Simulation summary

Calculations on the reaction Cl* + BuSH → SBu* + HCl (BuSH = butanethiol) on (101) face of α-cristobalite (SiO<sub>2</sub>) bearing 4.9 chlorine atoms per square nanometer (supercell area 1.63 nm², p<sub>gas</sub> = 10 Pa) with transition-state theory on ωB97M-V//r²SCAN+rVV10 (remark: r2SCAN+rVV10 missed its lab check on sticking probabilities) yield a common logarithm of the net per-site reaction rate in s⁻¹ at 150 °C, competition from other reactions ignored of -14.6, a common logarithm of the net per-site reaction rate in s⁻¹ at 250 °C, competition from other reactions ignored of -12.1, a common logarithm of the net per-site reaction rate in s⁻¹ at 350 °C, competition from other reactions ignored of -10.3 and a common logarithm of the net per-site reaction rate in s⁻¹ at 450 °C, competition from other reactions ignored of -9.0.
With RPBE//rev-vdW-DF2, we obtain for a layer of adsorbed SiF on silicon-terminated NiSi<sub>2</sub> (111) (1.15 nm² surface supercell) (remark: not checked against measurements) an adsorbate formation energy, averaged over all adsorbates at 0.9/nm², with respect to HF(g), SiH<sub>4</sub>(g) and H<sub>2</sub>(g) of -0.65 eV, an adsorbate formation energy, averaged over all adsorbates at 5.2/nm², with respect to HF(g), SiH<sub>4</sub>(g) and H<sub>2</sub>(g) of -1.12 eV, an adsorbate formation energy, averaged over all adsorbates at 7.8/nm², with respect to HF(g), SiH<sub>4</sub>(g) and H<sub>2</sub>(g) of -0.86 eV, an adsorbate formation energy, averaged over all adsorbates at 10.4/nm², with respect to HF(g), SiH<sub>4</sub>(g) and H<sub>2</sub>(g) of -0.73 eV and an adsorbate formation energy, averaged over all adsorbates at 12.2/nm², with respect to HF(g), SiH<sub>4</sub>(g) and H<sub>2</sub>(g) of -0.54 eV.
With HSE06 on r²SCAN+rVV10 geometries, we obtain for Pca2₁ ZrO<sub>2</sub> with 3.12% Ca on cation sites, compensated by vacancies on 1.56% of O sites (in-plane cell vectors of the polar phase's (111) plane scaled by -3% biaxial strain, own orientation of lowest energy, one special quasi-random Zr<sub>31</sub>CaO<sub>63</sub> cell) (remark: not checked against measurements) a calculated band-gap energy (counting any defect levels) of 5.1 eV.
Calculations on OH⁻ formation from gaseous B<sub>2</sub>(OH)<sub>4</sub> by electron-induced ion-pair dissociation, leaving HOBB(OH)<sub>2</sub>⁺ (parent molecule: tetrahydroxydiboron) with B2GP-PLYP-D3(BJ)//ωB97X-D3(BJ) (remark: not checked against measurements; a structure keeps a stray imaginary mode) yield a thermochemical threshold at 0 K of 10.63 eV.
Calculations on SiMe3(OH) adsorbed on bare Si(100), with buckled dimers (p(2×2)) (adsorbed without dissociation, 0.85/nm²) with r²SCAN+rVV10 (remark: at best metastable, as a reacted form is lower in r2SCAN+rVV10) yield a Bader charge on the adsorbate (net, positive for electron loss) of -0.08 e and a VL shift upon adsorption of -1.17 eV.
With rev-vdW-DF2//r²SCAN+rVV10, we obtain for MoCl5 adsorbed on a full inhibitor layer of HCOOH (bound by HCOOH → CHO2* + ½ H2; 5.6 per nm²), less one molecule per cell, on clean TiN(100) (1.78 nm² surface unit cell) (remark: not checked against measurements) a molecular ΔE<sub>ads</sub> (negative for binding) of -2.09 eV.
Calculations on the reaction MoO2Cl2 → MoO2Cl* + Cl* at a full inhibitor layer of ethanethiol (bound by EtSH → C2H5S* + ½ H2; 5.9 per nm²), less one molecule per cell, on bare Mo(110) (1.54 nm² cell, gas at 10 Pa) with transition-state theory on optB88-vdW//r²SCAN+rVV10 (remark: not checked against measurements; from a constrained structure, not a true saddle; the adsorbed precursor is ionized, so this holds only at about one per cell; the rate leaves out the wait in a deeper state, so may be far too fast; the top may be a constrained point on the way into the layer; with estimated vibrations) yield a common logarithm of the net per-site reaction rate in s⁻¹ at 250 °C, competition from other reactions ignored of 4.2, a common logarithm of the net per-site reaction rate in s⁻¹ at 400 °C, competition from other reactions ignored of 4.2 and a common logarithm of the net per-site reaction rate in s⁻¹ at 550 °C, competition from other reactions ignored of 4.1.
Calculations on a single In atom inserted into an amorphous SiCN:H network with 39 at.% H (total charge +2, E<sub>F</sub> halfway between the band edges, sample mean over cells with the metal at each cell's lowest-energy site) with r²SCAN+rVV10 on r²SCAN geometries (remark: not checked against measurements; the glass is a bond-switching model; charge or spin leaves the guest in some cells; the glass settled further in some cells) yield a solution energy relative to bulk In of 3.82 eV and a solution energy relative to a free indium atom of 1.18 eV.
With r²SCAN on PBEsol geometries, we obtain for W-site Ru impurity at the mixed dislocation (b = 1/2⟨111⟩, character angle 71°) in cubic wolfram (W) (Im-3m, no. 229) (slip vector 1/2⟨111⟩ on (110), line sense along ⟨111⟩, one defect per 8.2 Å of dislocation length) (remark: this method missed its lab check) a defect–dislocation binding energy, positive for attraction of 1.13 eV.
Calculations on yttrium-doped tetragonal Hf<sub>0.5</sub>Zr<sub>0.5</sub>O<sub>2</sub> (space group P42/nmc) with Y on 6.25% of its cation sites and compensating vacancies on 1.56% of its O sites (zero stress, one Hf<sub>15</sub>Zr<sub>15</sub>Y<sub>2</sub>O<sub>63</sub> special quasirandom structure (SQS)) with r²SCAN+rVV10 (remark: this method missed its lab check) yield a total energy difference with respect to the polar Pca2_1 polymorph of 19.3 meV per formula unit.
Calculations on a freestanding (101) thin film (t = 1.19 nm) of tetragonal tungsten silicide (WSi<sub>2</sub>) (I4/mmm, no. 139) (12 atomic planes, Si termination top and bottom, bulk-truncated d<sub>12</sub>(Si–W) = 0.99 Å, 300 K, I ∥ [1-1-1]) with RPBE on rescaled r²SCAN geometries (remark: not checked against measurements) yield a ballistic conductance normalised to width of 6.47 G₀/nm, an area-normalized ballistic conductance of 0.418 ×10¹⁵ S/m², a per-area ballistic conductance ratio (G/A)/(G/A)_bulk of 2.62 and an electrical conductivity normalized to the bulk value for the same constant relaxation time of 1.20.
Calculations on the reaction MoCl5 → MoCl4* + Cl* at a full inhibitor layer of bis(dimethylamino)dimethylsilane (bound by SiMe2(NMe2)2 + H* → SiC4H12N* + C2H7N; 1.9 per nm²) on disordered RuO<sub>2</sub> on Ru(0001) with an OH density of 3.8 nm⁻² (ruthenium native-oxide model) (1.57 nm² surface unit cell) with rev-vdW-DF2//r²SCAN+rVV10 (remark: not checked against measurements; from a constrained structure, not a true saddle; its electronic state is in doubt; one patch of a glass that a learned potential made; other bonds change too) yield an E<sub>TS</sub> relative to the separated reactants of -1.22 eV and an inhibitor-induced shift in transition-state energy (inhibited minus uninhibited surface, each at its best site) of 0.53 eV.
With r2SCAN, we obtain for a Ga atom (bonded to 5 O; 3.01 Å from the defect) at interstitial H (charge -1; as a hydroxyl; nearest metals In at 2.6 Å, Zn at 2.6 Å, Ga at 3.0 Å, Ga at 3.0 Å and Ga at 3.1 Å) in low-density amorphous InGaZnO<sub>4</sub> (5.24 g/cm³) (remark: such values missed their lab check; a learned potential made the glass; metals trap two of the electrons, and in HSE06 such forms are almost never as stable as charge +1) a ⁷¹Ga C_Q of 14.6 MHz and an electric field gradient asymmetry parameter of 0.70.
Calculations on gaseous C6F12O (name: perfluoro(2-methyl-3-pentanone)) with ωB97M-V//ωB97X-D3(BJ) yield a carbon 2p content of the orbital containing the added electron in the relaxed negative ion of 49 %, an oxygen 2p content of the orbital containing the added electron in the relaxed negative ion of 35 %, a fluorine 2p content of the orbital containing the added electron in the relaxed negative ion of 7 %, a fraction of the relaxed anion's excess-electron orbital outside the occupied free-atom shells of 5 % and an RMS radius of the excess-electron orbital in the relaxed anion of 1.6 Å.
With ωB97M-V//ωB97X-D3(BJ), we obtain for gaseous RhCl2(NH2)⁺ (doublet, cation of: amidodichlororhodium) a relative electronic energy of the quartet state (doublet = 0) of 0.34 eV.
With rev-vdW-DF2//r²SCAN+rVV10, we obtain for the reaction Ge2H6 → Ge2H5* + H* (with the H going to the surface's N, opening one of the surface's Si-N bonds) on a-Si<sub>3</sub>N<sub>4</sub> with an areal density of 4.3 per nm² for NH<sub>2</sub> and 4.3 per nm² for NH (1.16 nm² surface unit cell) (remark: r2SCAN+rVV10 missed its lab check on barriers; its edge-sharing tetrahedra may be unusually reactive; one patch of a glass that a learned potential made; the slab has a lower form) a transition-state energy relative to the adsorbed state of 0.72 eV and an E<sub>TS</sub> relative to the separated reactants of 0.30 eV.
With PBE0-D3(BJ)//ωB97X-D3(BJ), we obtain for dissociative electron attachment to gas-phase Nb(SiH<sub>3</sub>)F<sub>4</sub> producing NbF<sub>4</sub>⁻ and SiH<sub>3</sub> (remark: not checked against measurements) a thermochemical threshold at 0 K of 0.36 eV.
With binary-encounter-Bethe (BEB) theory on Hartree-Fock orbitals with an ωB97M-V threshold, we obtain for gaseous SnMe3(OiPr) (name: isopropoxotrimethyltin) (remark: not checked against measurements) a total ionisation cross section σ<sub>ion</sub> for 10 eV electrons of 0.162 Å², a total ionisation cross section σ<sub>ion</sub> for 12 eV electrons of 0.707 Å², a total ionisation cross section σ<sub>ion</sub> for 15 eV electrons of 2.28 Å², a total ionisation cross section σ<sub>ion</sub> for 20 eV electrons of 7.27 Å², a total ionisation cross section σ<sub>ion</sub> for 30 eV electrons of 14.5 Å² and a total ionisation cross section σ<sub>ion</sub> for 50 eV electrons of 20.6 Å².
With r²SCAN+rVV10//rev-vdW-DF2, we obtain for the dissociation of adsorbed Hacac into adsorbed acac and H on Cu(111) (Hacac: acetylacetone (enol), acac: acetylacetonate) (remark: the same calculation in rev-vdW-DF2 missed its lab check) an activation energy from the adsorbed reactant of 0.90 eV and a TS energy vs. gas-phase reactant of 0.09 eV.
Calculations on the gas-phase reaction Se(OEt)2 → Se(OH)(OEt) + C2H4 with r²SCAN-D4//PBE0-D3(BJ) (remark: not checked against measurements) yield a one-step activation enthalpy at 298 K of 211.8 kJ/mol.
With r²SCAN+rVV10, we obtain for a free-standing (110) film of 8 cation layers cut from rutile (P42/mnm) SnO2 (bare) (remark: not checked against measurements) a mean cation q<sub>Bader</sub> (cation layer 1 from the surface, two-face average) of 2.52 e, a mean cation q<sub>Bader</sub> (cation layer 2 from the surface, two-face average) of 2.60 e, a mean cation q<sub>Bader</sub> (cation layer 3 from the surface, two-face average) of 2.60 e and a mean cation q<sub>Bader</sub> (cation layer 4 from the surface, two-face average) of 2.61 e.
With RPBE on rescaled r²SCAN geometries (VASP), we obtain for Ti on Al's site at the coherent twin boundary on (111) in Al (Fm-3m) (remark: not checked against measurements; the reference site may not be converged) a segregation energy at the site closest to the fault plane (negative = bound) of -0.008 eV.
Calculations on a single gas-phase pair of neutral Tl and Pb atoms (lowest state found, E(AB) − E(A) − E(B)) with scalar-relativistic CCSD(T) (remark: not checked against measurements; lacks spin-orbit coupling, which matters here) yield a two-body interaction energy at 1.2 Å separation of 181.0 eV, a two-body interaction energy at 1.3 Å separation of 118.2 eV, a two-body interaction energy at 1.4 Å separation of 76.78 eV, a two-body interaction energy at 1.5 Å separation of 49.97 eV, a two-body interaction energy at 1.6 Å separation of 32.47 eV and a two-body interaction energy at 1.8 Å separation of 13.40 eV.
Calculations on PtI3 (C2/c) with rev-vdW-DF2 yield a minimum I-Pt distance of 2.650 Å.
With rev-vdW-DF2, we obtain for SiClF<sub>3</sub> on Si-terminated Mo<sub>3</sub>Si(110) a vibrational zero-point energy change accompanying adsorption of 0.02 eV, a Bader charge on the adsorbate (net) of -0.06 e, a ΔΦ (after minus before adsorption) at one adsorbate per 1.35 nm² of -0.03 eV and a highest harmonic wavenumber of the adsorbate of 963 cm⁻¹.
With ωB97M-V without VV10//ωB97X-D3(BJ), we obtain for gaseous TiOF2 (name: difluorooxotitanium) a dipole moment μ of 1.15 D.
With PBE0-D3(BJ)/SMD//B3LYP-D4, we obtain for aqueous-phase Ge–O bond cleavage by H2O in the Ge(OH)<sub>3</sub>-OSi(OH)<sub>3</sub> model cluster for the oxide of SiGe (associative route in pure H₂O, 3 explicit waters in addition to the reactants) (remark: this method missed its lab check; in ωB97M-V/SMD it lies below a neighboring minimum, so is no barrier from that side) an activation free energy from the separated reactants to the first transition state (Ge–O bond formation) at 25 °C of 20.9 kJ/mol, a Gibbs energy ΔG at 25 °C of transition state 2 (2 hydrogen transfers) referenced to infinitely separated reactants of 37.6 kJ/mol and a free energy of the H-transfer transition state TS3 relative to the isolated reactants at 25 °C of 41.3 kJ/mol.
Calculations on gaseous Mo(NCMe) (name: (acetonitrile)molybdenum) with binary-encounter-Bethe (BEB) theory on Hartree-Fock orbitals with an ωB97M-V threshold (remark: not checked against measurements; Hartree-Fock's electronic state may differ from DFT's) yield a total ionisation cross section σ<sub>ion</sub> for 50 eV electrons of 11.9 Å², a total ionisation cross section σ<sub>ion</sub> for 70 eV electrons of 12.4 Å², a total ionisation cross section σ<sub>ion</sub> for 100 eV electrons of 12.0 Å², a total ionisation cross section σ<sub>ion</sub> for 200 eV electrons of 9.52 Å², a total ionisation cross section σ<sub>ion</sub> for 500 eV electrons of 5.60 Å² and a total ionisation cross section σ<sub>ion</sub> for 1000 eV electrons of 3.40 Å².
Calculations on a single gas-phase pair of neutral Zr and Sb atoms (lowest-lying electronic state obtained) with scalar-relativistic r²SCAN yield an ε<sub>HOMO</sub>(R = 1.4 Å) of -4.10 eV, an ε<sub>HOMO</sub>(R = 1.5 Å) of -3.62 eV, an ε<sub>HOMO</sub>(R = 1.6 Å) of -3.58 eV, an ε<sub>HOMO</sub>(R = 1.8 Å) of -3.86 eV, an ε<sub>HOMO</sub>(R = 2 Å) of -4.29 eV and an ε<sub>HOMO</sub>(R = 2.2 Å) of -4.46 eV.
With optB88-vdW//r²SCAN+rVV10, we obtain for the reaction PCl3 → PCl2* + Cl* on clean Ge(100)-p(2×2) with buckled dimers (1.28 nm² surface unit cell) (remark: r2SCAN+rVV10 missed its lab check on barriers; a lower path may exist) a transition-state energy relative to the adsorbed state of 0.16 eV and an E<sub>TS</sub> relative to the separated reactants of -0.63 eV.
With RPBE//rev-vdW-DF2, we obtain for the reaction Si2H6* → 2 SiH3* on Si-terminated hexagonal MoSi2(10-11) (remark: the saddle is mainly another motion than the bond's breaking; the reactant is unbound in this method, so this means little) an activation energy from the adsorbed reactant of 1.11 eV.
With HSE06, we obtain for oxygen vacancy in amorphous indium–zinc oxide (In:Zn atomic ratio 5:1) (S1 (174-atom structural model)) (remark: a learned potential made the glass; not checked against measurements) a long-range migration barrier from the lowest-energy site, charge state +2 of 1.21 eV.